1. AlGa3C2O2 (No. 6): MACE-MPA-0 (machine-learned potential) (remark: doubtful: it includes the strain energy of another functional's geometry) Ga2CO–Al2CO mixing energy (R3m endmembers as reference) -66.55 meV atom⁻¹
2. orthorhombic ZnAs, (001)-oriented surface, 3.8 Å thin film: r2SCAN CBM depth below vacuum 3.61 eV
3. Sb2SSeTe (R3m), sheet, 1 layer: MACE-MPA-0+D3(BJ) (machine-learned potential) formation energy -0.18 eV per atom
4. YSc5N6 (C2/m): PBE volume per atom 12.0 Å^3/atom
5. RbAlO2 (Pna21): r2SCAN effective mass of electrons 0.39 m0
6. HfTaC2 (R-3m), (10-10) surface, 4.6 Å film: PBE (remark: doubtful: it includes the strain energy of another functional's geometry) surface formation energy 4.00 J/m²
7. CdZn3O4 (P3m1): PBEsol lattice parameter along the a axis 3.291 angstrom, lattice parameter c 10.87 angstrom, theoretical density 6.069 g/cm3, average nearest-neighbor distance 1.983 angstrom, minimum nearest-neighbour distance 1.940 angstrom
8. InAu2Bi intermetallic (No. 187): PBEsol bulk modulus K 88 GPa
9. CoNiCuPd intermetallic (No. 25): SevenNet-l3i5 (machine-learned potential) Debye characteristic temperature from elastic data 359.4 K
10. platinum germanide (PtGe4) (No. 125), (101)-oriented surface, 7.6 Å thin film: AM05 (remark: doubtful: it includes the strain energy of another functional's geometry) surface formation energy 0.64 J/m²
11. cesium rubidium hydride (CsRbH2) (No. 166), (11-20)-oriented surface, 8.8 Å thin film: PBE+D3(BJ) surface formation energy 0.32 J/m²
12. WMoS3Te (No. 6): r²SCAN+D3(BJ) lattice parameter along the a axis 5.611 angstrom, lattice parameter b 3.264 angstrom, lattice parameter c 6.792 angstrom, theoretical density 6.974 g/cm3, average nearest-neighbor distance 2.448 angstrom, conventional unit cell angle β 105.5 deg
13. Al2Cu intermetallic, film with its surfaces parallel to the (101) planes, ~10 Å thick, outermost Cu replaced by Ir: r2SCAN calculated energy band gap 0.00 eV
14. sodium lanthanum cadmium phosphide (NaLaCd4P4) (No. 10), (100)-oriented surface, 7.0 Å thin film: HSE06@PBE CBM depth below vacuum 2.91 eV
15. Nb8As5P3 (No. 1): PBE volume per atom 17.1 Å^3/atom
16. TaGeSi (No. 153): PBE mean density of states in a window of roughly ±0.2 eV centred on E_F 0.390 states/eV per atom
17. wurtzite ZnSe (No. 186), (10-10)-oriented surface, 3.4 Å thin film: LDA CBM depth below vacuum 3.41 eV; vs lab value: ZnSe (cubic, F-43m): electron affinity 4.09 eV
18. Pt2CuAl6 intermetallic (No. 139): SevenNet-0 (machine-learned potential) Voigt–Reuss–Hill shear modulus 25.34 GPa, Young's modulus (Voigt–Reuss–Hill average) 70.64 GPa, elastic constant C11 145.6 GPa, elastic constant C12 77.30 GPa, elastic constant C13 102.3 GPa, elastic constant C33 148.9 GPa
19. GaAlAsSb (Pm), neutral Al-on-Sb antisite (site 2 of 2), 32-atom cell, from the pure elements: PBEsol defect formation energy 1.88 eV
20. Ag10P2S8ICl3 (No. 8): PBE (remark: doubtful) hole conductivity effective mass (directional harmonic mean) 2.169 m0
21. MnSe2O6 (P21/c), Sb substituting for Se, 12.5% Sb: r2SCAN lattice parameter along the a axis 5.101 angstrom, lattice parameter b 6.734 angstrom, lattice parameter c 8.852 angstrom, average nearest-neighbor distance at the 3-coordinate dopant site 1.935 angstrom, change in average atomic volume 0.319 %
22. In4PAsSb2 (No. 8), Si_{Sb} center (site 2 of 2), +3% biaxial strain in the (001) plane (indexed on the ordered cell), 25% Si doping: PBEsol mean density of states in a window of roughly ±0.4 eV centred on E_F 0.175 states/eV per atom
23. Si3C (No. 160), (11-20)-oriented surface, 16.5 Å thin film: PBEsol surface formation energy 0.84 J/m²
24. zirconium titanium oxide (ZrTiO4) (No. 7): PBE lattice parameter along the a axis 4.997 angstrom, lattice parameter b 4.998 angstrom, lattice parameter c 5.413 angstrom, theoretical density 5.019 g/cm3, average nearest-neighbor distance 1.923 angstrom, conventional unit cell angle β 96.33 deg; vs lab value: ZrTiO4 (orthorhombic, Pbcn): density 5.15 g/cm³ (theoretical density from unit cell)